{"compound": "orthorhombic SrPdIn", "space_group": "Pbcm", "method": "r²SCAN", "absorptive part of the interband relative permittivity at 0.5 eV": 68, "absorptive part of the interband relative permittivity at 0.75 eV": 49, "absorptive part of the interband relative permittivity at 1 eV": 35, "absorptive part of the interband relative permittivity at 1.25 eV": 25, "absorptive part of the interband relative permittivity at 1.5 eV": 20, "absorptive part of the interband relative permittivity at 2 eV": 15}
{"compound": "La2AuSn", "space_group": "Amm2", "method": "r²SCAN", "Sn 5s electron count per atom (filled states)": 1.4, "EF-referenced center of mass of the occupied Sn 5s partial DOS [eV]": -7.26, "Sn 5p electron count per atom (filled states)": 3.1, "EF-referenced center of mass of the occupied Sn 5p partial DOS [eV]": -1.77}
{"compound": "Cr3P", "space_group": "Pm-3n", "method": "r²SCAN", "Cr 3d electron count per atom (filled states)": 5.3, "EF-referenced center of mass of the occupied Cr 3d partial DOS [eV]": -2.80, "P 3p electron count per atom (filled states)": 3.6, "EF-referenced center of mass of the occupied P 3p partial DOS [eV]": -6.16}
{"compound": "rhombohedral Ca3Pd2Cu7", "space_group": "R-3m", "method": "r²SCAN", "ε1 at 633 nm": -6.8, "absorptive part ε2 of the complex permittivity for 633 nm light": 11}
{"compound": "monoclinic ScP3O9", "space_group": "Cc", "method": "r2SCAN shifted to the HSE06 gap", "n(0)": 1.58, "electronic contribution to the dielectric constant": 2.51, "real refractive index (589 nm)": 1.60, "long-wavelength birefringence": 0.017, "optical birefringence at 589 nm": 0.018, "V-number": 70}
{"compound": "monoclinic Y2ScGa2", "space_group": "C2/m", "method": "r²SCAN", "V/N [A^3/atom]": 24}
{"compound": "monoclinic SiCCl3F3", "space_group": "C2/m", "method": "r2SCAN+rVV10", "closest C–F contact distance [Å]": 1.35, "closest Si–C contact distance [Å]": 1.92, "closest Si–Cl contact distance [Å]": 2.01}
{"compound": "KRuO3", "space_group": "R-3", "method": "r²SCAN", "theoretical band gap [eV]": 0.9}
{"compound": "orthorhombic VBr2Cl", "space_group": "Cmcm", "method": "r2SCAN+U+rVV10", "magnetic moment [Bohr magnetons per atom]": 0.0}
{"compound": "cubic Mg4Bi3", "space_group": "I-43d", "method": "r2SCAN+rVV10", "unscreened intraband plasma energy [eV]": 3.18, "energy of the lowest plasmon mode [eV]": 13.60, "solar absorptance of an opaque sample [%]": 47, "luminous transmittance T_lum for a 10 nm thin film [%]": 19, "absorptive part ε2 of the interband dielectric function averaged from 800 to 2500 nm": 20}
{"compound": "rhombohedral Fe12P5", "space_group": "R32", "method": "r²SCAN", "closest Fe–P contact distance [Å]": 2.22, "NN Fe–Fe separation [Å]": 2.42}
{"compound": "orthorhombic Sc3IrGe3", "space_group": "Pnma", "method": "r²SCAN", "Ge 4p electron count per atom (filled states)": 3.1, "EF-referenced center of mass of the occupied Ge 4p partial DOS [eV]": -3.56}